Compound  Method  Remark  Bond strength (BDE, 0 K) [eV]
gas-phase dissociation InMe(PH3) → InMe + PH3  B2GP-PLYP-D3(BJ)//ωB97X-D3(BJ)  not checked against measurements  0.18